DFT (r2SCAN) gives hexagonal Rb₄Pt₃S₅ [P6₃/mcm] an enthalpy of formation of -0.97 eV/atom.

DFT (PBEsol) gives Sc10MoN11 [C2/m] an enthalpy of formation of -1.95 eV/atom.

r2SCAN+rVV10 gives monoclinic Ca₂ZrNbO₆ [P2₁/c] an enthalpy of formation of -3.36 eV/atom.

HSEsol gives monoclinic SrLaTiN₃ [C2/c] an enthalpy of formation of -1.55 eV/atom.

Experiment gives MoN (phase not stated) a formation enthalpy of -70 kJ/mol. DFT (r2SCAN) gives delta-MoN [P6₃mc] an enthalpy of formation of -0.52 eV/atom.

DFT (r2SCAN) gives cubic TiPdPb [F4̄3m] an enthalpy of formation of -0.38 eV/atom.

DFT (r2SCAN) gives B2 ScCu an enthalpy of formation of -0.27 eV/atom.

DFT (r2SCAN) predicts that Y2TaReB8 [Pmc21] has an enthalpy of formation of -0.72 eV/atom.

DFT (r2SCAN) predicts that rhombohedral Ni₃PH [R3̄c] has an enthalpy of formation of -0.21 eV/atom.

OFR2 predicts that VCr [Fd-3m] has an enthalpy of formation of -0.03 eV/atom.

DFT (r2SCAN) gives tetragonal Ba₂ZnN₂ [I4/mmm] an enthalpy of formation of -0.61 eV/atom.

hybrid DFT (HSE06) gives rhombohedral TlBa₂NbO₆ [R3̄] an enthalpy of formation of -2.41 eV/atom.

DFT (r2SCAN) gives Cs5BiMo4O16 [C2/c] an enthalpy of formation of -2.19 eV/atom.

DFT (r2SCAN) predicts that cubic Sc₂AlO₄ [Fd3̄m] has an enthalpy of formation of -3.40 eV/atom.

DFT (r2SCAN) predicts that rhombohedral PdAu₃Be₄ [R3] has an enthalpy of formation of -0.22 eV/atom.

DFT (r2SCAN) predicts that triclinic Mg₅Mo₄Re₂O₂₄ [P1̄] has an enthalpy of formation of -2.30 eV/atom.

DFT (r2SCAN) gives rhombohedral TlBa₆Zr₆TaO₂₁ [R3̄] an enthalpy of formation of -3.44 eV/atom.

Measurements on TeO2 (P41212) find a formation enthalpy of -77.3 kcal/mol, or -1.12 eV/atom (298 K). hybrid DFT (HSE06) predicts that TeO2 [Pbcn] has an enthalpy of formation of -0.94 eV/atom.

r2SCAN+rVV10 predicts that trigonal LiLuMg₁₈Se₁₆S₄ [P3m1] has an enthalpy of formation of -1.54 eV/atom.

DFT (r2SCAN) predicts that HfPd2 [P6222] has an enthalpy of formation of -0.77 eV/atom.

r2SCAN+rVV10 gives orthorhombic ZnRu₂Te₅ [Imm2] an enthalpy of formation of -0.27 eV/atom.

r2SCAN+rVV10 predicts that orthorhombic SrSbO₂I [Cmcm] has an enthalpy of formation of -2.10 eV/atom.

DFT (r2SCAN) gives cubic Nb₃Mo [Fm3̄m] an enthalpy of formation of -0.06 eV/atom.

DFT (r2SCAN) predicts that monoclinic Li₂ThS₃ [C2/m] has an enthalpy of formation of -1.87 eV/atom.

DFT (r2SCAN) predicts that MnPo7O16 [C2] has an enthalpy of formation of -1.16 eV/atom.

DFT (r2SCAN) predicts that Ta3C [R-3c] has an enthalpy of formation of -0.34 eV/atom.

DFT (r2SCAN) gives orthorhombic Be₂Al₂CSe₂S [Pmm2] an enthalpy of formation of -0.79 eV/atom.

DFT (r2SCAN) predicts that rhombohedral CsF₃ [R3̄m] has an enthalpy of formation of -1.58 eV/atom.

In experiments on SrMoO4 (I41/a), the formation enthalpy is -370.3 kcal/mol (298 K). DFT (r2SCAN) gives scheelite-type SrMoO4 [I41/a] an enthalpy of formation of -2.77 eV/atom.

DFT (r2SCAN) gives orthorhombic Zr₃W₂N₈ [Cmce] an enthalpy of formation of -1.12 eV/atom.

r2SCAN+rVV10 predicts that orthorhombic NiNb₈PTe₈ [P2₁2₁2] has an enthalpy of formation of -0.63 eV/atom.

hybrid DFT (HSE06) predicts that tetragonal GeSiSe₄ [I4̄] has an enthalpy of formation of -0.41 eV/atom.